{"formula": "Mg2CdZn2Se5", "sg": "Imm2", "xc": "strained cells' stresses (r2SCAN)", "longitudinal modulus used as AMSET input [GPa]": 83}
{"formula": "Sc3Al5O12", "sg": "Ia-3d", "xc": "r2SCANh", "high-frequency relative permittivity": 3.55, "lowest zone-centre optical mode frequency [1/cm]": 136, "top of the phonon spectrum at Γ with the LO–TO correction applied [1/cm]": 937}
{"formula": "ScSbTe3", "sg": "Pnma", "xc": "r2SCAN+D4 with independent particles and HSE06's gap", "spread in the absorption edge across light polarizations [eV]": 0.11, "theoretical maximum solar cell efficiency for a film 500 nm thick [%]": 28.9, "independent-particle electronic dielectric constant": 12.66, "optical absorption coefficient α at 589 nm [per μm]": 24.28}
{"formula": "Ti2ZnN", "sg": "Cmcm", "xc": "DFT (r2SCAN)", "compression modulus [GPa]": 165}